Computed values

[r2SCAN] β-N4Si3, Rh_i, charge -3, atom: N with 4 Si at 1.79 to 1.93 Å, 2.8 Å from the defect (remark: metastable, as the same atoms form a lower defect): QTAIM atomic charge of N in the ground state = -2.28 e, change in N Bader charge relative to the perfect crystal = 0.03 e
[r²SCAN on r²SCAN+rVV10 geometries] HfO2(-111) (monoclinic, clean surface), N atom (in C6H18N3Sn; bonded to 2 C and Sn) of the adsorbed product of the step Sn(NMe2)4 → Sn(NMe2)3* + NMe2*, adsorbed at an areal density of 0.76/nm² (remark: the product may have lower forms): atoms-in-molecules (AIM) charge on N in the ground state = -1.29 e, Bader atomic charge q(N) in the core-hole final state, hole charge counted = -1.19 e, gain in QTAIM electron population of the adsorbate due to the core hole (exaggerates the charge transfer) = 0.20